DFT results

| Formula | System | Method | Remark | Upper-bound log10 k(p→∞) at 200 °C, with k in s⁻¹ | Upper-bound log10 k(p→∞) at 300 °C, with k in s⁻¹ | Upper-bound log10 k(p→∞) at 400 °C, with k in s⁻¹ |
|---|---|---|---|---|---|---|
| gas-phase reaction BeCl2 → BeCl + Cl | - | a collision-limit estimate on PBE0-D3(BJ) | not checked against measurements | -41.5 | -31.4 | -24.2 |
| gas-phase reaction LaCl3(PMe3) → LaCl3 + PMe3 | - | a collision-limit estimate on ωB97M(2)//PBE0-D3(BJ) | not checked against measurements | 5.4 | 7.7 | 9.4 |
| gas-phase reaction Cr(triaz)3 → Cr(triaz)2 + triaz | triaz: 1,3-diisopropyltriazenido | a collision-limit estimate on r2SCAN-D4//PBE0-D3(BJ) | not checked against measurements | -9.5 | -3.9 | 0.0 |
| gas-phase reaction Hf(NH2)(NMe2)3 → Hf(NMe2)3 + NH2 | - | a collision-limit estimate on PBE0-D3(BJ) | not checked against measurements | -29.8 | -21.6 | -15.8 |
| gas-phase reaction [BH2(vinyl)]2 → 2 BH2(vinyl) | - | a collision-limit estimate on PBE0-D3(BJ) | not checked against measurements | 3.6 | 6.4 | 8.3 |
| gas-phase reaction MoCp(allyl)(CO)2 → MoCp(CO)2 + allyl | - | a collision-limit estimate on PBE0-D3(BJ) | not checked against measurements; a ground state's spin is unsure | -15.8 | -9.5 | -5.1 |
| the gas-phase reaction SiH3(dmp) → SiH3 + dmp | dmp: 3-dimethylaminopropyl | a collision-limit estimate on r2SCAN-D4//PBE0-D3(BJ) | not checked against measurements | -16.2 | -9.9 | -5.5 |
| gas-phase reaction Pb(NMe2)2 → Pb(NMe2) + NMe2 | - | a collision-limit estimate on CCSD(T)//PBE0-D3(BJ) | not checked against measurements | -2.3 | 1.4 | 4.0 |